Simulation summary

We ran PBEsol on HSE06 geometries on the vacancy–Fe complex (VGa–FeGa) in alpha-gallium nitride (charge -2, spin 3, about C1 symmetry, nucleus: Ga with 4 N at 1.86 to 1.98 Å, 3.13 Å from the atom with the most spin, mean of 2 alike) (remark: not a gapped ground state in this method; the isotropic part lacks core polarization) and found that its gallium-69 contact hyperfine constant is 19.8 MHz and its dipolar hyperfine coupling T(⁶⁹Ga) (A∥ = A_iso + 2T) is 1.77 MHz. We ran HSE06 on the vacancy–Sn complex (VZn–SnGa) in InGaZnO4 (IGZO) [P2/m] (Ga and Zn ordered in rows, charge 0, spin 1/2, about C1 symmetry, nucleus: Ga with 5 O at 1.86 to 2.18 Å, 4.46 Å from the atom with the most spin) (remark: this charge is never the stable one; the isotropic part lacks core polarization) and found that its gallium-69 contact hyperfine constant is -6.17 MHz and its dipolar hyperfine coupling T(⁶⁹Ga) (A∥ = A_iso + 2T) is 0.38 MHz. When a substitutional Cu impurity at the Ga site (CuGa) in monoclinic gallium oxide (charge +1, spin 3/2, on the Ga site with 6 O at a mean 2.00 Å, about Cs symmetry, nucleus: Ga with 4 O at 1.81 to 1.93 Å, 3.48 Å from the atom with the most spin, mean of 2 alike) is calculated with HSE06 (remark: the isotropic part lacks core polarization), the gallium-69 contact hyperfine constant is -19.5 MHz and the dipolar hyperfine coupling T(⁶⁹Ga) (A∥ = A_iso + 2T) is 0.26 MHz. When a missing P atom (VP) in zincblende gallium phosphide [F-43m] (charge +2, spin 1/2, about C3v symmetry, nucleus: Ga with 4 P at 2.35 to 2.40 Å, 6.84 Å from the atom with the most spin, mean of 3 alike) is calculated with HSE06 (remark: this charge is never the stable one; rough, as it's sensitive to the k-mesh; the isotropic part lacks core polarization), the gallium-69 contact hyperfine constant is 8.56 MHz and the dipolar hyperfine coupling T(⁶⁹Ga) (A∥ = A_iso + 2T) is 1.25 MHz. We ran PBEsol on HSE06 geometries on a vacancy of Ga in zinc-blende GaAs [F-43m] (charge -2, spin 1/2, about C3v symmetry, nucleus: Ga with 4 As at 2.45 to 2.46 Å, 6.21 Å from the atom with the most spin, mean of 3 alike) (remark: sensitive to the k-mesh; the isotropic part lacks core polarization) and found that its gallium-69 contact hyperfine constant is 6.37 MHz and its dipolar hyperfine coupling T(⁶⁹Ga) (A∥ = A_iso + 2T) is 2.31 MHz.